Calculated properties

Task: estimate the DFT (PBEsol) result for trigonal SnGe5 in P3m1 (at 3 GPa).
Answer: volume per atom 23.7 A^3/atom

Q: What does DFT (LDA) give for zincblende AlN (+2.4% shear strain between [001] and [110])?
A: The lowest optical phonon frequency at Γ (imaginary shown as negative) is 656.0 cm^-1.

Task: estimate the DFT (PBEsol) result for MnCoAl in P4/nmm (remark: without LO-TO splitting).
Answer: highest Γ-point phonon frequency 361 cm^-1

Task: estimate the DD-r²SCANH+SOC result for rhombohedral GaAl3BAs5 in R3m (+0.75% biaxial strain in the (0001) plane).
Answer: computed band gap E_g 0.82 eV